Simulation summary

Formula & Symmetry & Functional & Result \\
\hline
AgHg$_2$InTe$_4$ & I-42m & DFT-HSE06 & calculated smallest direct gap 0.47 eV \\
GeSeS & P2$_1$/c & DFT-HSE06 & calculated smallest direct gap 3.07 eV \\
Ca$_3$MoO$_6$ & R-3 & DFT-HSE06 & calculated smallest direct gap 4.11 eV; theoretical density 3.76 g/cm^3; energy relative to competing phases -6 meV per atom \\
Gd$_3$ScO$_6$ & R-3 & DFT-HSE06 & calculated smallest direct gap 5.94 eV \\